With HSE, we obtain for an As dangling bond (backed by one As, one Ga and one In) with added Cl near the interface of Al$_{2}$O$_{3}$ on As-terminated In$_{0.5}$Ga$_{0.5}$As(001) (interface 2: In$_{0.5}$Ga$_{0.5}$As(001)/Al$_{2}$O$_{3}$, lower In$_{0.5}$Ga$_{0.5}$As face, As termination, 1.3 Å into In$_{0.5}$Ga$_{0.5}$As) (remark: one site in one model; shallow levels aren't counted; a lower structure may be missing; the passivant also bonds to other atoms; the passivant doesn't stay bonded at the defect; the defect moves or rebonds away from this site; a nearby site is lower; a lower state of another sort isn't counted; the carrier is trapped on other atoms nearby) a stable charge with the Fermi level at the VBM of In0.5Ga0.5As of 1 e and a stable charge with the Fermi level at the CBM of In0.5Ga0.5As of -2 e.

With optB88-vdW//rev-vdW-DF2, we obtain for the reaction CN* → C* + N* on Ir(211) precovered with 3.7 CHC per nm² (cell cross-section 1.09 nm^2) (remark: not checked against measurements; the search may have missed a lower arrangement of the layer) a reaction energy (each species adsorbed separately) of 0.71 eV.

Calculations on S diffusion in the Mo bulk with r²SCAN (remark: this method missed its lab check) yield an energy of the substitutional S above the most stable state of S there of 0.00 eV and an energy of the S interstitial or interstitialcy above the most stable state of S there of 2.59 eV.

With HSE06 at r2SCAN's lattice, we obtain for a gallium–carbon defect pair (Ga$_{Hf}$–C$_{O}$) in hafnium zirconate (HfZrO$_{4}$) in Pc (polar orthorhombic phase, Hf and Zr in alternate (001) planes, charge +3, at a 3-fold site of O, C1 symmetry, local vibrational mode: the highest of 4) (remark: its lab check passed, but had no case like this; the structure may be metastable in r2SCAN) a harmonic wavenumber of 1166 cm-1.

Calculations on a scandium–boron defect pair (Sc$_{Ga}$–B$_{Ga}$) in gallium(III) nitride (GaN) (charge +1, Cs symmetry, local vibrational mode: the 2nd highest of 8) with PBEsol at r2SCAN's lattice yield a harmonic wavenumber of 936 cm-1.

With r2SCAN+rVV10, we obtain for polar orthorhombic (Pca21) ZrO2 with Sc on 12.5% of the cation sites and Mo on 6.25% of the cation sites (stress-free, one quasi-random Zr26Sc4Mo2O64 cell, uniform polarization reversal with the polar and spacer layers swapping roles) (remark: this method missed its lab check; another path to the same state is lower; real films switch at far lower fields) an intrinsic coercive field from the path's steepest slope (forward) of 10.5 MV/cm and an intrinsic coercive field from the path's steepest slope (backward) of 12.5 MV/cm.

With HSE06 on r2SCAN+rVV10 geometries, we obtain for hexagonal 2H-MoS$_{2}$ (P63/mmc) with S sites 2.08% occupied by Se (7.7×10²⁰ dopants/cm³) (bulk layered host at its undoped r2SCAN+rVV10 lattice constants, regularly spaced neutral dopants, without spin-orbit effects) (remark: not checked against measurements) a band velocity relative to the undoped band's (corrected for the array's band folding, conduction band, at the level that one electron per dopant would reach) of 1.01, a spectral weight kept by the unfolded band (conduction band, at the level that one electron per dopant would reach) of 98 %, a share of the band on Se (conduction band, at the level that one electron per dopant would reach) of 0.7 % and a share of the band on the replaced atom before doping (conduction band, at the level that one electron per dopant would reach) of 0.6 %.

Calculations on an iridium-on-carbon substitution (Ir$_{C}$) in tungsten monocarbide (WC) in P$\bar{6}$m2 with r²SCAN (remark: not checked against measurements) yield a solution energy (against bulk Ir and diamond) of 8.09 eV.